{"formula": "In2Y2La2O", "sg": "I4/mmm, #139", "case": "with the lattice vectors of La2Sc2In2O", "xc": "HSEsol", "calculated bandgap [eV]": 0.00}
{"formula": "TaTiS2Se2", "case": "sheet", "xc": "PBEsol", "average distance from each atom to its closest neighbor [Å]": 2.475, "thickness t measured between outermost atomic centres [Å]": 3.180, "a-axis length [Å]": 3.354, "unit cell dimension b [Å]": 5.816, "avg. NN distance at the Ti site (6 neighbors) [Å]": 2.501}
{"formula": "U4Te3O4", "sg": "I4/mmm, #139", "xc": "HSE06", "magnetic moment per atom [Bohr magnetons per atom]": 0.91}
{"formula": "HgAgKS2", "sg": "C2/m, #12", "xc": "evGW@r2SCAN", "calculated bandgap [eV]": 1.17}
{"formula": "Y5O7", "sg": "C2/m", "xc": "r2SCAN+D3(BJ)", "remark": "doubtful: it includes the strain energy of another functional's geometry", "enthalpy of formation [eV/atom]": -3.73}
{"formula": "Mg3Pd4Hg2", "sg": "P-3m1", "xc": "HSEsol", "near-Fermi-level density of states (DOS, window half-width ≈ 0.2 eV) [states/eV per atom]": 0.285}
{"formula": "TaW2ReS8", "sg": "Cm", "case": "+2% uniaxial strain along [001]", "xc": "r2SCAN+D3(BJ)", "a-axis length [Å]": 24.66, "unit cell dimension b [Å]": 3.216, "lattice parameter c [Å]": 5.661, "theoretical density [g cm⁻³]": 7.532, "average distance from each atom to its closest neighbor [Å]": 2.408, "shortest S–X distance (X in the first shell) [Å]": 2.393}
{"formula": "VZrHfSe6", "sg": "P3m1, #156", "xc": "LDA", "remark": "doubtful: it includes the strain energy of another functional's geometry", "enthalpy of formation [eV/atom]": -0.80}
{"formula": "HfZnSe3", "sg": "R-3, #148", "case": "under 6 GPa pressure", "xc": "mBJ", "calculated smallest valence-to-conduction band gap at the same k-point [eV]": 1.883}
{"formula": "La5YSb6", "sg": "C2/m", "xc": "PET-MAD-S 1.6 (machine-learned potential)", "remark": "without LO-TO splitting", "highest Γ-point phonon frequency [1/cm]": 128}
{"formula": "Mg4La4N4SO3", "sg": "Cm", "case": "+1.5% biaxial strain in the (001) plane", "xc": "r2SCAN", "V/N [Å^3/atom]": 17.6}
{"formula": "RbPbBr3", "sg": "Pnma", "xc": "LDA", "calculated smallest valence-to-conduction band gap at the same k-point [eV]": 2.719}